DFT results

According to HSE06-D3(BJ)//r2SCAN+rVV10, the reaction OH* + NH3 → NH2* + H2O (surface group's replacement) on hydroxylated (0001) surface of hexagonal La2O3 with 10.0 OH groups per nm² (slab model with a 1.20 nm² lateral cell) (remark: not checked against measurements; a higher saddle may lie on the way; a lower path may exist; the product isn't quite the equation's; the saddle covers only a later part of the step) has a transition-state energy relative to the adsorbed state of 1.31 eV and an apparent activation energy (TS relative to the separated reactants) of 0.71 eV.
According to rev-vdW-DF2//r2SCAN+rVV10, the ligand transfer F* + BBr3 → Br* + BFBr2, which hands Br to a top Ga atom (originally bonded to 5 F) on GaF3(01-12) at its fivefold site (2.01 nm² cell) (remark: r2SCAN+rVV10 missed its lab check on barriers; a lower path may exist; the saddle may be that of another motion) has a ΔE‡ relative to the adsorbed state of 0.11 eV, an energy of the transition state relative to the isolated reactants of -0.89 eV and a reverse reaction barrier with the products still adsorbed of 0.10 eV.
According to rev-vdW-DF2//r2SCAN+rVV10, the reaction Si2H6(g) → SiH3* + SiH3* (dissociative adsorption; SiH3 goes to the In atom and SiH3 to the As atom) at a threefold atom at the trench's edge and the dimer atom that it bears (bare In and bare As) on clean InAs(001) with the β2(2×4) reconstruction (slab model with a 2.96 nm² lateral cell) (remark: r2SCAN+rVV10 missed its lab check on barriers) has a transition-state energy relative to the adsorbed state of 1.46 eV, an apparent activation energy (TS relative to the separated reactants) of 1.00 eV and an overall energy barrier (largest rise from any state to a later one) of 1.46 eV.
At the r2SCAN+rVV10 level, the reaction Si-O-H* + SiMe3(NMe2) → Si-O-SiMe3* + HNMe2 (next cycle's ligand exchange; following O-H* + SiCl4 → O-SiCl3* + HCl and then O-SiCl3* + H2O → O-SiCl2(OH)* + HCl and then O-SiCl2(OH)* + H2O → O-SiCl(OH)2* + HCl and then O-SiCl(OH)2* + H2O → O-Si(OH)3* + HCl; the grafted Si is bonded to one O of the surface) on α-cristobalite SiO2(101) slab with 4.9 single Si–OH groups per square nanometer of surface (simulation box cross-sectional area: 1.63 nm2) (remark: this method missed its lab check on barriers; a barrierless path may exist) shows a transition-state energy above the adsorbed reactants of 0.73 eV, a ΔE‡ relative to separated reactants of -0.24 eV and an E(TS) − E(adsorbed products) of 1.10 eV.
At the HSE06-D3(BJ)//r2SCAN+rVV10 level, the reaction Si-H* + Si3H8 → Si-SiH2(SiH3)* + SiH4 (ligand exchange on a hydrogen-ended surface) on Si(100)-(2×1), with one H on each dimer atom (1.18 nm² cell) (remark: not checked against measurements) shows a transition-state energy above the adsorbed reactants of 2.24 eV, a ΔE‡ relative to separated reactants of 1.57 eV, an E(TS) − E(adsorbed products) of 2.36 eV and an overall energy barrier including desorption (largest rise from any state to a subsequent one) of 2.24 eV.
According to ωB97M-V//r2SCAN+rVV10, the reaction O-H* + AlCl3 → O-AlCl2* + HCl (first ligand exchange) on hydroxylated wurtzite ZnO(10-10), with 3.0 terminal OH, 3.0 bridging OH and 3.0 H2O per nm² (1.34 nm² cell) (remark: r2SCAN+rVV10 missed its lab check on barriers; other bonds change too) has an activation barrier from an intermediate of 0.90 eV, an apparent activation energy (TS relative to the separated reactants) of -2.01 eV, a ΔE‡_rev (referenced to an intermediate) of 0.82 eV and an overall energy barrier including desorption (largest rise from any state to a later one) of 1.07 eV.
According to r2SCAN+rVV10, the reaction Si-O + HBr → Si-Br + H-O of one molecule with one Si-O bond in MgSiO3 in non-crystalline form (at the bond with the lowest TS energy found) (remark: barely checked against measurements; a learned potential made the glass; probably about 0.2 eV too low, to judge by coupled cluster on molecules; the search is unsure in glasses with a metal; the molecule may have easier ways to react; a higher saddle may lie on the way; includes the molecule's move from another atom, where it may react more easily) has an activation energy E_a from the lowest-energy pre-reaction state at the bond of 0.04 eV.
According to rev-vdW-DF2//r2SCAN+rVV10, the etch step (*N)2(*NH)SiF + HCl(g) → (*N)(*NH)SiClF + *NH (HCl breaking the Si-N back bond (to *N)) on β-Si3N4(0001) with a mixed termination of 6.0 NH and 6.0 F per nm² (simulation box with 1.50 nm² in-plane area) (remark: r2SCAN+rVV10 missed its lab check on barriers; a higher saddle may lie on the way; the saddle covers only a later part of the step) has an intrinsic activation barrier (referenced to the adsorbed reactants) of 1.66 eV, an E(TS) − E(separated reactants) of 1.43 eV and an overall energy barrier (largest rise from any state to a later one) of 1.66 eV.
According to rev-vdW-DF2//r2SCAN+rVV10, the reaction GeH4(g) → GeH3* + H* (dissociative adsorption; GeH3 goes to the Ga atom and H to the Sb atom) at two bonded surface atoms (bare Ga and bare Sb) on clean GaSb(110) surface (slab model with a 1.58 nm² lateral cell) (remark: r2SCAN+rVV10 missed its lab check on barriers) has a transition-state energy relative to the adsorbed state of 0.98 eV, an apparent activation energy (TS relative to the separated reactants) of 0.70 eV, a reverse barrier height E_b,rev of 0.67 eV and an overall energy barrier (largest rise from any state to a later one) of 0.98 eV.
At the r2SCAN on r2SCAN+rVV10 geometries level, the reaction Ti-O + CH3OH → Ti-OCH3 + H-O of one molecule with one Ti-O bond in TiO2 in non-crystalline form (single 1.84 Å bond picked for low TS energy, attacked Ti 6-fold coordinated by O, leaving O 2-fold coordinated by Ti, bond angle at that O 101°) (remark: barely checked against measurements; a learned potential made the glass; other bonds change too; probably about 0.2 eV too low, to judge by coupled cluster on molecules; the search is unsure in glasses with a metal) shows an activation energy E_a from the lowest-energy pre-reaction state at the bond of 0.29 eV.
At the HSE06-D3(BJ)//r2SCAN+rVV10 level, the reaction SiH2Cl2(g) → SiH2Cl* + Cl* (dissociative adsorption; SiH2Cl goes to the Ge atom and Cl to the Sn atom) at neighbouring atoms of two dimers in one row (bare Ge and bare Sn) on H-terminated Ge(001)-(2×1) except at the reaction site (slab model with a 2.56 nm² lateral cell) (remark: r2SCAN+rVV10 missed its lab check on barriers) shows a transition-state energy relative to the adsorbed state of 0.53 eV, an apparent activation energy (TS relative to the separated reactants) of -0.15 eV, a reverse barrier height E_b,rev of 1.72 eV and an overall energy barrier (largest rise from any state to a later one) of 0.53 eV.
According to RPBE//r2SCAN+rVV10, the etch step *Zr + *OH + HF(g) + HF(g) → *Zr-F + HF(g) + H2O(g) (HF turning OH into H2O, with a second HF as the proton's relay) on hydroxylated monoclinic ZrO2 (-111) surface with terminal OH, bridging OH and H2O at 2.3, 2.3 and 2.3 nm⁻² (simulation box with 1.33 nm² in-plane area) (remark: not checked against measurements; a higher saddle may lie on the way; a lower path may exist; the saddle covers only a later part of the step) has an E_a from the start of the path of 0.35 eV, an E(TS) − E(separated reactants) of -0.78 eV and an overall energy barrier (largest increase from any state to a subsequent one, including desorption) of 0.56 eV.
According to RPBE//r2SCAN+rVV10, the reaction SiH3(g) + H* → SiH4(g) (abstraction by a radical) at a surface C atom on diamond(001)-(2×1):H (slab model with a 1.01 nm² lateral cell) (remark: r2SCAN+rVV10 missed its lab check on barriers) has a transition-state energy relative to the adsorbed state of 0.79 eV, an apparent activation energy (TS relative to the separated reactants) of 0.87 eV, a reverse activation barrier measured from the adsorbed final state of 0.19 eV and an overall energy barrier including desorption (largest rise from any state to a later one) of 0.87 eV.
At the rev-vdW-DF2//r2SCAN+rVV10 level, the etch step *NH2 + *NH → *N + NH3(g) (NH3 forming from NH2 and a neighbouring NH; once the site has reacted with 3 HBr) on bare GaN(10-10) (0.99 nm² cell) (remark: not checked against measurements; the initial surface may have a lower form) shows an activation energy E_a of 3.02 eV and an E(TS) − E(adsorbed products) of 0.59 eV.
At the rev-vdW-DF2//r2SCAN+rVV10 level, the reaction TiCl4 → TiCl3* + Cl* (dissociative adsorption) on bare monoclinic HfO2(-111) (simulation box cross-sectional area: 1.31 nm2) (remark: r2SCAN+rVV10 missed its lab check on barriers) shows a transition-state energy above the adsorbed reactants of 0.39 eV, a ΔE‡ relative to separated reactants of -2.28 eV and an energy barrier in the reverse direction of 0.27 eV.
According to r2SCAN+rVV10, the reaction Na-O + H2 → Na-H + H-O of one molecule with one Na-O bond in Na2Si2O5 in non-crystalline form (one representative site: d(Na–O) = 2.24 Å, attacked Na neighbors 5 O, leaving O neighbors 1 Si + 3 Na, ∠Na–O–X = 86°, 116°, 120° from this bond) (remark: barely checked against measurements; a learned potential made the glass; other bonds change too; probably about 0.2 eV too low, to judge by coupled cluster on molecules; the search is unsure in glasses with a metal; the attacked bond doesn't fully break) has an activation energy E_a from the lowest-energy pre-reaction state at the bond of 0.77 eV.